Computed values

Formula; Functional; Remark; E_ads (vs. isolated atom, negative = bound) [eV]
single Co adatom on Cu(100) with 0.25 ML Pt substituted into the top layer; RPBE; "the same calculation in r2SCAN+rVV10 missed its lab check on metal adatoms; the added element's arrangement is assumed"; -2.819